Simulation summary

A Ga atom (neighbours O at 1.81, 1.83 and 1.85 Å; H at 1.64 Å; nearest metal Zn at 2.74 Å; 1.64 Å from the defect) at an O vacancy holding one H (charge -1; as H on metal; the missing O was bonded to 2 Ga and 1 Zn; nearest metals Ga at 1.8 Å, Ga at 1.9 Å, Zn at 2.4 Å, Zn at 3.1 Å and Zn at 3.3 Å) in InGaZnO4 in a low-density amorphous state at 5.24 g/cm³ was studied in r2SCAN meta-GGA (remark: such values missed their lab check; a learned potential made the glass; metals trap two of the electrons, and in HSE06 such forms are almost never as stable as charge +1), where its C_Q (e²qQ/h) of ⁷¹Ga equals -9.1 MHz and its EFG asymmetry parameter η equals 0.32.